* MgRu2Ge2 in P4/mbm, neutral Mg_Ge, relative to the pure elements, supercell of 30 atoms: r²SCAN formation energy -0.1 eV
* Ca4RhPd3 in P4/mmm, neutral Rh vacancy, 32-atom cell, from the pure elements: HSE (remark: doubtful: it includes the strain energy of another functional's geometry) formation energy 0.6 eV
* MgSc3Pt2 in Pmc2_1, neutral Va_Pt (next to 4 Mg and 5 Sc), relative to the pure elements, supercell of 24 atoms: MS-PBEl (remark: doubtful: it includes the strain energy of another functional's geometry) formation energy 3.0 eV
* ordered Cd0.375Zn0.625Te in R3m, neutral Cd_Zn (site 5 of 5), relative to the pure elements, supercell of 48 atoms: HSE formation energy 0.0 eV
* Y3PdZn3Ge2 in P31m, neutral Y vacancy, 54-atom cell, from the pure elements: GGA-PBEsol formation energy 3.8 eV
* Pd7Au6Sn3 in P4/mmm, neutral Au_Sn (next to 4 Au and 8 Pd), relative to the pure elements, supercell of 32 atoms: GGA-PBEsol formation energy 0.9 eV
* La5Ga2Sn in I4/mcm, neutral H_i, relative to the pure elements, supercell of 32 atoms: SG4 (remark: doubtful: it includes the strain energy of another functional's geometry) formation energy -0.8 eV
* InGaAl3P5 in Cm, neutral H_i, relative to the pure elements, supercell of 30 atoms: MACE-MPA-0 (machine-learned potential) formation energy 1.0 eV
* Ca4Ag3Ge in R-3m, neutral Ag_Ge, relative to the pure elements, supercell of 32 atoms: GGA-PBEsol formation energy 1.0 eV
* MnRuNiAl in F-43m, neutral Ni_Mn, relative to the pure elements, supercell of 32 atoms: r²SCAN formation energy 0.7 eV
* Li2TeI6, neutral Li_Te in a sheet, relative to the pure elements, supercell of 63 atoms: WC (remark: doubtful: it includes the strain energy of another functional's geometry) formation energy 0.9 eV
* Sr3Bi2Se6 in R-3m, neutral Sr_Bi, relative to the pure elements, supercell of 33 atoms: r2SCAN+D3(BJ) formation energy -2.9 eV
* La4Ag2O in I4/mmm, neutral Va_La (next to 1 Ag and 1 O), relative to the pure elements, supercell of 35 atoms: r²SCAN formation energy 1.9 eV
* Sc2PdCu in P4/mmm, neutral Sc-on-Cu antisite, 32-atom cell, from the pure elements: HSE (remark: doubtful: it includes the strain energy of another functional's geometry) formation energy 1.7 eV
* VHf3TaS10 in P3m1, neutral antisite vanadium on the Hf sublattice (site 1 of 3), relative to the pure elements, supercell of 45 atoms: r²SCAN (remark: doubtful: it includes the strain energy of another functional's geometry) formation energy 2.5 eV
* GaAl3N3Sb, neutral Al vacancy (site 3 of 3) in a sheet, 32-atom cell, from the pure elements: GGA-PBEsol formation energy 7.4 eV
* Nb2WSi3C6 in P3m1, neutral Va_C (site 5 of 6), relative to the pure elements, supercell of 48 atoms: HSE (remark: doubtful: it includes the strain energy of another functional's geometry) formation energy 1.0 eV
* NaTi5Se8 in C2/m, neutral Va_Se (site 4 of 4), relative to the pure elements, supercell of 28 atoms: HSE (remark: doubtful: it includes the strain energy of another functional's geometry) formation energy 2.9 eV
* RaPdO2 in Cmcm, neutral Va_O, relative to the pure elements, supercell of 32 atoms: HSE (remark: doubtful: it includes the strain energy of another functional's geometry) formation energy 2.7 eV
* Ca2Pt3InGa4 in P-4m2, neutral Pt_Ga (site 1 of 3), relative to the pure elements, supercell of 30 atoms: MACE-MPA-0 (machine-learned potential) formation energy 0.6 eV
* Sr2Pt3AuSi4 in P-4m2, neutral Va_Au, relative to the pure elements, supercell of 40 atoms: GGA-PBEsol formation energy 1.2 eV
* WRh5 in P-62m, neutral W_Rh (next to 10 Rh and 2 W), Rh-rich case, periodic cell with 36 atoms: rMS-RPBEl (remark: doubtful: it includes the strain energy of another functional's geometry) formation energy 0.7 eV
* SrCa5Zn6 in C2/m, neutral Va_Zn (next to 7 Ca, 1 Sr and 6 Zn), relative to the pure elements, supercell of 36 atoms: GGA-PBEsol formation energy 0.7 eV
* Al7P5As2 in R3m, neutral Va_Al (site 5 of 7), relative to the pure elements, supercell of 56 atoms: vdW-DF-cx (remark: doubtful: it includes the strain energy of another functional's geometry) formation energy 5.0 eV
* Sc3ZrSn2 in P-4m2, neutral Sc_Zr, relative to the pure elements, supercell of 24 atoms: vdW-DF-C09 (remark: doubtful: it includes the strain energy of another functional's geometry) formation energy -0.2 eV
* GaAl3P3As in Cm, neutral Va_Al (next to 1 As and 3 P), relative to the pure elements, supercell of 32 atoms: GGA-PBEsol formation energy 4.8 eV
* Y4ScSe7 in Cm, neutral Va_Y (site 2 of 4), relative to the pure elements, supercell of 36 atoms: GGA-PBEsol formation energy 3.1 eV
* SrGa2Te4 in Cccm, neutral Te vacancy (site 1 of 2), 28-atom cell, from the pure elements: GGA-PBEsol formation energy 1.8 eV
* ordered In0.5Ga0.5N in Amm2, neutral Va_N (site 4 of 5), relative to the pure elements, supercell of 32 atoms: HSE (remark: doubtful: it includes the strain energy of another functional's geometry) formation energy 3.0 eV
* Ba2MoO4 in I4/mmm, neutral B_i, relative to the pure elements, supercell of 35 atoms: vdW-DF2 (remark: doubtful: it includes the strain energy of another functional's geometry) formation energy 7.2 eV
* Ca2RhPt3 in R-3m, neutral Va_Rh, relative to the pure elements, supercell of 24 atoms: GGA-PBEsol formation energy 1.5 eV
* ScRh3C in Pm-3m, neutral B_i, relative to the pure elements, supercell of 35 atoms: MACE-MPA-0 (machine-learned potential) formation energy 0.9 eV